First-principles data

Task: estimate the r²SCAN+rVV10 result for Fr2TaI6 (space group I4/mmm).
Answer: Curie Weiss temperature -27 K

Task: estimate the r²SCAN+U result for NiCd2F6 (space group P4_2/mnm, #136).
Answer: Curie Weiss temperature -1.7 K

Q: What does r²SCAN+U+rVV10 give for CrTlNa2Br6 (space group R3, #146)?
A: The Curie Weiss temperature is -0.19 K.

Task: estimate the r2SCAN meta-GGA result for InLa6Si2 (space group Immm, #71).
Answer: Curie Weiss temperature 21 K

Task: estimate the r2SCAN meta-GGA result for IrCuSrO6 (space group C2, #5).
Answer: Curie Weiss temperature -25 K

Q: What does r2SCAN meta-GGA give for Tc2NaCs3O8 (space group C2/m, #12)?
A: The Curie Weiss temperature is -0.57 K.

Q: What does r²SCAN+U+rVV10 give for ScMnCsCl6 (space group P312, #149)?
A: The Curie Weiss temperature is -0.63 K.

Q: What does r²SCAN+rVV10 give for C26H24Br2CoN4O8 (space group P-1, #2)?
A: The Curie Weiss temperature is -0.071 K.